Simulation summary

Crystal; System; Functional; Remark; Result
zinc blende Zn0.67Mg0.33O with Ga on 12.5% of the cation sites and compensating vacancies on 6.25% of the cation sites; stress-free, one quasi-random Zn23Mg16Ga6O48 cell; r2SCAN+rVV10; not checked against measurements; lattice constant a 4.537 Å
anatase-type TiO₂ containing 1 oxygen vacancy and 1 Ti-site Sr for every 8 formula units; lowest arrangement found, stress-free, space group P1, the ideal anatase cell's axes a ≤ b; r2SCAN+rVV10; "not checked against measurements; the anatase cell is probably only metastable; the anatase cell is partly reconstructed"; "lattice constant a 3.599 Å; lattice constant b 3.808 Å; lattice constant c 10.497 Å; volume per formula unit 35.64 Å³; largest deviation of a cell angle from 90° 6.0 degrees"